Calculated properties

We ran r2SCAN ΔSCF on r2SCAN+rVV10 geometries on a surface Ru atom (bonded to O and 9 Ru, and to Cl of the adsorbate; 1.1 Å below the adsorbate-free surface's top heavy atom; one of 2 alike) beside intact adsorbed WOCl4 on Ru(0001)-p(2×2)-O (θ = 1/4, hcp sites) (at a coverage of 0.99/nm²) (remark: its lab check passed, but had no case like this; at best metastable, as a reacted form is lower) and found that its binding energy of the Ru 3d5/2 photoemission line (zero at the Fermi level, calibrated using one measured line) is 280.14 eV, its Ru 3d5/2 core-level shift with respect to the substrate line is 0.14 eV, its initial-state component of the Ru 3d5/2 binding energy shift with respect to the substrate line is 0.19 eV and its Ru 3d5/2 final-state shift vs. the substrate line is -0.05 eV.